DFT results

Within HSE06, WRu3In2 (space group P4/mmm) (remark: without LO-TO splitting) is found to have a highest optical phonon frequency at Γ of 219 cm⁻¹.
Within PET-OMat-S (machine-learned potential), Ca2RhCuGa (space group Imm2) (remark: without LO-TO splitting) is found to have a highest optical phonon frequency at Γ of 219 cm⁻¹.
Ga$_{3}$BN$_{2}$P$_{2}$ (space group P-4m2, No. 115) (fixed Al$_{3}$BN$_{2}$P$_{2}$ cell) was studied in r2SCAN (remark: without LO-TO splitting), where its highest optical phonon frequency at Γ equals 747 cm⁻¹.
Na$_{4}$ZnAs$_{2}$ (space group R-3m, No. 166) was studied in PBEsol (remark: without LO-TO splitting), where its highest optical phonon frequency at Γ equals 332 cm⁻¹.